| Crystal | Symmetry | System | Theory | Hill shear modulus [GPa] | Young's modulus E in the Hill approximation [GPa] |
|---|---|---|---|---|---|
| monoclinic GeSi₂O₆ | C2 | on the lattice of SnSi2O6 | PBE | 39.16 | 78.43 |